DFT results

Calculations on scandium trialuminide (Al$_{3}$Sc) (Pm-3m, #221) (L12 structure, confined uniaxial strain perpendicular to (111), laterally clamped cell) with DFT (r2SCAN) yield an initial uniaxial-strain modulus of 211 GPa.